Simulation summary

Crystal, Space group, Functional, Bulk modulus K [GPa]
NiRh2Sn4, R-3m, r²SCAN, 122